| compound | symmetry | functional | remark | formation energy per atom [eV per atom] |
|---|---|---|---|---|
| ScAgCuZn | F-43m | HSE06 | - | -0.22 |
| tetragonal BSi₂Sb | I4̄2d | HSE06 | doubtful: it includes the strain energy of another functional's geometry | 0.13 |
| tetragonal CuTiGe | P4/nmm | HSE06 | doubtful: it includes the strain energy of another functional's geometry | -0.48 |
| tetragonal CaLiAs | P4/nmm | r²SCAN | - | -0.87 |
| In5AgS8 | F-43m | PBEsol | - | -0.57 |
| TiPt2Cu | I4/mmm | HSE06 | - | -0.89 |
| cubic PtBa₄ | Pm3̄m | vdW-DF-C09 | - | -0.22 |
| cubic In₄ZrY | F4̄3m | HSE06 | - | -0.29 |
| ScInAl2N4 | C2/m | WC | doubtful: it includes the strain energy of another functional's geometry | -1.03 |
| monoclinic ordered Mo₀.₅W₁.₅Ta | P2/m | BEEF-vdW | - | -0.08 |
| hexagonal PdSrP | P6̄m2 | SevenNet-0 (machine-learned potential) | - | -1.01 |
| As4S5 | P21/m | rVV10 | - | -0.23 |